First-principles data

According to optB88-vdW, MoPdPt [No. 65] (1/1 superlattice) has a density of states within about 0.4 eV of the Fermi level of 0.797 states/eV per atom.